When gaseous ZrF(NMe2)2 (name: bis(dimethylamido)fluorozirconium) is calculated with ωB97M-V without VV10//ωB97X-D3(BJ), the net dipole moment is 2.38 D.
When one NH3 molecule in organosilicate glass (SiCOH) with two methyl groups to three Si (modelled as Si27C18O45H54) (at one cell's lowest site, centred 2.11 Å from the nearest atom of the undisturbed glass, closest contact H to H 2.22 Å) is calculated with rev-vdW-DF2 on r2SCAN+rVV10 geometries (remark: not checked against measurements; the glass is a bond-switching model), the solution energy (relative to the free gas, negative if bound) is -0.31 eV.
We ran LAK on r2SCAN geometries on an O atom (bonded to 4 In; 3.32 Å from the defect) at interstitial H (charge -1; as H on metal; nearest metals In at 1.7 Å, In at 2.2 Å, Zn at 2.3 Å, Zn at 3.4 Å and In at 3.5 Å) in amorphous multicomponent oxide with In, Ga and Zn cations in a mole ratio of 10:1:1 (remark: such values missed their lab check; a learned potential made the glass; usually not the lowest form at this charge; includes a lasting rearrangement of the glass) and found that its ¹⁷O quadrupole coupling constant (C_Q) is -1.44 MHz.
We ran ωB97M-V//ωB97X-D3(BJ) on gaseous MeCp (name: methylcyclopentadienyl radical) and found that its adiabatic electron affinity is 1.60 eV.
We ran CCSD(T)//ωB97X-D3(BJ) on dissociative electron attachment to gas-phase AlCl3(AsH3) giving AlCl2(AsH3)⁻ (a weakly bound complex of fragments) + Cl (remark: not checked against measurements) and found that its thermochemical threshold at 0 K is 3.12 eV.
We ran ωB97M-V//ωB97X-D3(BJ) on the gas-phase dissociation Si(OH)(OtBu)2⁺ → Si(OtBu)2 + OH⁺ (remark: not checked against measurements) and found that its 0 K dissociation energy is 10.66 eV.
When the S + Pt system (two neutral atoms in free space) (lowest state found, referenced to the free atoms) is calculated with scalar-relativistic PBE0 (remark: not checked against measurements), the V(r = 0.3 Å) is 7313.2 eV, the V(r = 0.35 Å) is 4907.6 eV, the V(r = 0.4 Å) is 3403.0 eV, the V(r = 0.45 Å) is 2405.9 eV, the V(r = 0.5 Å) is 1735.2 eV and the V(r = 0.6 Å) is 962.1 eV.
When the etch step CHF3(g) → CF2 (near the surface, with no covalent bond to it) + F (on 1 Al) + H (on 1 O) (CHF3 breaking its C-F bond) on clean (0001)-oriented α-Al$_2$O$_3$ slab (1.37 nm² surface cell) is calculated with r2SCAN+rVV10, the ZPE(TS) − ZPE(adsorbed state) is -0.17 eV, the ΔZPE of the transition state relative to the separated reactants is -0.14 eV, the ZPE correction to the adsorption energy before reaction is 0.03 eV and the zero-point contribution to the reaction energy, referenced to the separated reactants and taken to the product is -0.08 eV.
When an O vacancy occupied by a single H atom in amorphous In-Ga-Zn-O (In:Ga:Zn = 5:1:6) (site average) is calculated with DD-PBE0 (remark: a learned potential made the glass; not checked against measurements; in r2SCAN it would probably ionise first at some sites), the minimum one-step migration barrier of H from a metal cation to a lattice oxygen, giving OH, in the +1 charge state is 1.16 eV and the easiest single-hop barrier for hydrogen migration among the metal cations, charge state +1 is 1.37 eV.
When the reaction Cl* + H* → HCl(g) (recombinative desorption) at an adatom and the nearest rest atom (Ge-Cl and Ge-H) on Si(111)-2×2 with adatoms, otherwise clean (1.54 nm² surface cell) is calculated with rev-vdW-DF2//r2SCAN+rVV10 (remark: not checked against measurements), the ΔE to the non-interacting products (reaction energy) is 1.37 eV, the ΔE$_r$ to the adsorbed product state, prior to desorption is 1.63 eV and the energy needed to release the adsorbed product into the gas phase is -0.26 eV.
When an O atom (bonded to 2 Si at 1.60 to 1.61 Å with an angle of 166°; 2.5 Å from the defect's centre; 0.4 Å into the amorphous SiO2 from the interface) at interstitial O (charge 0; 0.3 Å into the Si0.75Ge0.25 from the interface) in a stack of SiO2 on Si0.75Ge0.25(110) strained to Si is calculated with PBEsol ΔSCF on HSE06 geometries (remark: atoms' shifts narrowly missed their lab check; one small model of the interface), the O 1s core-level shift relative to the same atom in the defect-free structure is 0.18 eV, the O 1s core-level shift in the initial-state approximation, with respect to the same atom in the absence of the defect is -0.03 eV and the final-state component of the O 1s CLS vs. the same atom in the defect-free cell is 0.21 eV.
When substitutional C on Si sites at the (101) twin boundary of C54-TiSi$_2$ (solute coverage of one atom per 0.80 nm², a < b < c setting) is calculated with RPBE (remark: not checked against measurements), the Rice-Wang strengthening energy per solute atom (positive = strengthening, negative = embrittling), solute in its most stable site on either fracture surface is -1.01 eV.
We ran CCSD(T)//ωB97X-D3(BJ) on the gas-phase electron-impact dissociative ionization C$_2$F$_2$ + e⁻ → F⁺ + C$_2$F + 2e⁻ (parent molecule: difluoroacetylene) and found that its thermochemical threshold at 0 K is 22.68 eV.
When the etch step (*Si)SiI3 + H(g) → *Si• + SiHI3(g) (H• breaking the last Si-Si back bond) on Si(111), with one H on each top Si atom (1.15 nm² cell) is calculated with RPBE//r2SCAN+rVV10 (remark: r2SCAN+rVV10 missed its lab check on barriers; no saddle was found; semilocal DFT tends to lower or remove radicals' barriers; the barrier from the intact adsorbed state is unknown), the highest overall barrier between any state and a later state, with the desorption step counted is 0.00 eV.
When vacant O site near the boundary between non-crystalline HfO$_2$ and non-crystalline InGa$_3$Zn$_2$O$_8$ (5.0 Å from interface 1 in a-InGa$_3$Zn$_2$O$_8$, coordinated by 2 Ga and 1 Zn) is calculated with HSE06 (remark: one site in one model; includes a wider rearrangement of the stack; a lower structure may be missing; this method missed its lab check), the effective correlation energy U_eff at charge state +1 is -2.07 eV.
We ran r2SCAN+rVV10 on the Cr$_{Ge}$ defect in orthorhombic germanium selenide (remark: this charge state isn't settled) and found that its shortest Cr–Se bond length, q = -2 is 2.57 Å and its Cr displacement from the ideal lattice site, charge state -2 is 0.95 Å.